Simulation summary

crystal  system  functional  remark  core-level Cu 2p3/2 binding energy (from the Fermi level, calibrated to one measured line) [eV]  core-level Cu 2p3/2 binding-energy shift (relative to the substrate's own line) [eV]  initial-state part of the Cu 2p3/2 shift (relative to the substrate's own line) [eV]  final-state (screening) part of the Cu 2p3/2 shift (relative to the substrate's own line) [eV]
clean Cu(111) surface  surface Cu atom (bonded to 9 Cu, and to P of the adsorbate; 0.1 Å above the adsorbate-free surface's top heavy atom) beside intact adsorbed PF3, surface concentration Γ = 1.14 nm⁻²  r2SCAN ΔSCF on r2SCAN+rVV10 geometries  its lab check passed, but had no case like this  933.44  0.64  0.91  -0.27